| Crystal | Symmetry | Case | Method | Wavenumber below which modes carry 50% of the heat in a polycrystal with 100 nm grains [cm⁻¹] | Wavenumber below which modes carry 90% of the heat in a polycrystal with 100 nm grains [cm⁻¹] |
|---|---|---|---|---|---|
| cubic DyPdBi | F4̄3m, no. 216 | at T = 600 K | r²SCAN | 62 | 112 |
| monoclinic Ca₃Si₂P₄ | P2₁/c, no. 14 | at T = 300 K | r²SCAN | 85 | 174 |
| orthorhombic CsBaPS₄ | Pnma, no. 62 | at T = 300 K | r²SCAN+rVV10 | 29 | 100 |
| triclinic GeTeSe | P1, no. 1 | at T = 600 K | r²SCAN+rVV10 | 43 | 87 |
| trigonal MgCd₂O₃ | P3̄m1, no. 164 | at T = 300 K | r²SCAN | 99 | 296 |
| orthorhombic MgSiP₂ (magnesium silicon diphosphide) | Pna2₁, no. 33 | at T = 300 K | r²SCAN | 101 | 236 |
| cubic MgSc₂O₄ | Fd3̄m, no. 227 | at T = 600 K | r²SCAN | 117 | 325 |
| tetragonal CrSnAsO₆ | P4₂nm, no. 102 | at T = 600 K | r²SCAN+U | 118 | 282 |
| orthorhombic Ca₂MnGaS₅ | Cmc2₁, no. 36 | at T = 300 K | r²SCAN | 77 | 177 |
| tetragonal Nb₂Co₂AlBi | I4̄2d, no. 122 | at T = 600 K | r²SCAN | 76 | 162 |
| tetragonal CuIn₄AlSe₈ | P4̄2m, no. 111 | at T = 600 K | r²SCAN+rVV10 | 34 | 66 |
| tetragonal Sr₃ZnON₂ | P4/mmm, no. 123 | at T = 300 K | r²SCAN | 93 | 249 |
| BaAl2SnS6 | C2/c | at 600 K | r²SCAN+rVV10 | 43 | 187 |
| orthorhombic Ba₂LaAlS₅ | Cmc2₁, no. 36 | at T = 300 K | r²SCAN+rVV10 | 54 | 151 |
| trigonal ordered CrSe₁.₅S₀.₅ | P3m1, no. 156 | at T = 600 K | r²SCAN+rVV10 | 79 | 127 |
| half-Heusler lithium zinc nitride | - | at T = 600 K | r²SCAN | 132 | 407 |
| marcasite-type NiSe2 | Pnnm | at 600 K | r²SCAN | 90 | 144 |
| cubic Cs₂KCuF₆ | Fm3̄m, no. 225 | at T = 300 K | r²SCAN | 47 | 111 |
| Sm2O2Te | I4/mmm | at 600 K | r²SCAN | 90 | 419 |
| triclinic AgAlSi₃O₈ | P1̄, no. 2 | at T = 300 K | r²SCAN | 205 | 577 |
| orthorhombic SrB₄O₇ (strontium tetraborate) | Pmn2₁, no. 31 | at T = 600 K | r²SCAN | 198 | 651 |
| monoclinic BaBe(PO₄)F | Cc, no. 9 | at T = 300 K | r²SCAN | 77 | 492 |
| monoclinic Ga₃AsSe₃ | Cm, no. 8 | at T = 300 K | r²SCAN+rVV10 | 61 | 104 |
| MgSnAsP | Cc | at 300 K | r²SCAN+rVV10 | 56 | 148 |
| tetragonal SmBi₂O₄Cl | P4/mmm, no. 123 | at T = 300 K | r²SCAN | 71 | 325 |
| LaF3 | P-3c1 | at 300 K | r²SCAN | 61 | 197 |
| cubic CaSc₂O₄ (calcium scandium oxide) | Fd3̄m, no. 227 | at T = 300 K | r²SCAN | 106 | 301 |
| rhombohedral MgPtF₆ | R3̄, no. 148 | at T = 300 K | r²SCAN | 70 | 224 |
| monoclinic Ba₃Co₂RuO₉ | Cm, no. 8 | at T = 300 K | r²SCAN+U | 75 | 262 |
| monoclinic LaCuTeS | P2₁/c, no. 14 | at T = 300 K | r²SCAN | 44 | 120 |
| CdCl2-type cadmium dibromide | - | at T = 300 K | r²SCAN+rVV10 | 42 | 96 |
| rhombohedral PbBi₆Te₁₀ | R3̄m, no. 166 | at T = 300 K | r²SCAN+rVV10 | 32 | 89 |